DFT results

We ran r2SCAN+rVV10 on monoclinic Hf1 O6 Rb2 Sb2 (space group C2/m) and found that its energy above hull is 60 meV/atom, its cohesive energy is 5.03 eV/atom, its density is 5.19 g/cm³ and its formation energy with spin-orbit coupling is -2.207 eV/atom.
When Zn2SeS (space group R3m) is calculated with DFT-r2SCAN, the energy above hull is 13 meV/atom, the cohesive energy is 3.01 eV/atom and the density is 4.75 g/cm³.